Q: What does r2SCAN molecular dynamics give for the recoil ejection of H from the surface of β-Si3N4(0001) with 6.0 Cl and 6.0 NH per nm² (one trajectory with 5.4 eV imparted along the outward normal to H lying 1.01 Å below the uppermost atom and held to the surface by 1 H-N bond, 1.50 nm² surface cell at 0 K)?
A: The rise of the H (at 43.84 fs) is 3.58 Å.